Formula; Case; Method; Remark; Stable charge with the Fermi level at the VBM of Si0.75Ge0.25 [e]; Stable charge with the Fermi level at the CBM of Si0.75Ge0.25 [e]
As on Si's site near the interface of SiO2 on Si0.75Ge0.25(001) strained to Si; 1.2 Å into the amorphous SiO2 from interface 1, at a site bonded to 4 O; HISS; "one site in one model; shallow levels aren't counted; includes a wider rearrangement of the stack; the defect moves or rebonds away from this site"; 1; -1
Pt on Si's site near the interface of pseudomorphic Si0.75Ge0.25 on Si(001); 1.9 Å into Si from interface 1, 4-fold Si-coordinated site; HSE06 hybrid DFT; "one site in one model; shallow levels aren't counted"; 1; -1